First-principles data

Q: What does vdW-DF-cx give for the (0001) facet of Rh3 V1 (space group P6<sub>3</sub>/mmc, #194) (12.8-Å-thick slab) (remark: doubtful: it includes the strain energy of another functional's geometry)?
A: The surface energy σ is 2.88 J m-2.

Q: What does HSE06 give for the (11-20) facet of Pd1 Sr1 Te1 (space group P-6m2, #187) (6.9-Å-thick slab)?
A: The ionization energy is 4.31 eV.

Task: estimate the HSE06 result for Zn replacing Cu in Cu2 La2 O5 (space group Pbam, #55) (site fraction 1/8) (remark: doubtful: the cells may differ in a second way, such as a distortion that only some of them made, so their differences needn't come from the stated change).
Answer: substitution energy -1.67 eV

Task: estimate the PET-MAD-S 1.6 (machine-learned potential) result for Au6 Ba2 Ga1 Zn1 (space group R-3m, #166).
Answer: volume 24.2 Å³ per atom